Calculated properties

Calculations on Cs2Ag2HgZnAs2 in C2/m with r2SCAN+rVV10 yield a volume of 32.2 Å³ per atom.